WC-type molybdenum mononitride (space group P-6m2), applied [11-20]–[0001] shear of +2.4% by HSE06 -> lowest optical phonon at the zone centre (negative if imaginary) 485.0 cm⁻¹
Cu2Te2S (space group C2/m) by PBEsol -> lowest optical phonon at the zone centre (negative if imaginary) 36.19 cm⁻¹
potassium hexaiodotellurate (K2TeI6) (space group Fm-3m) by r2SCAN -> lowest optical phonon at the zone centre (negative if imaginary) -29.53 cm⁻¹, mean electronic relative permittivity 4.960, long-wavelength refractive index (mean over directions) 2.227, birefringence (extraordinary less ordinary index) 0.000
V4FeNi (space group P4/mmm) by PET-OMat-S (machine-learned potential) -> lowest optical phonon at the zone centre (negative if imaginary) 110.0 cm⁻¹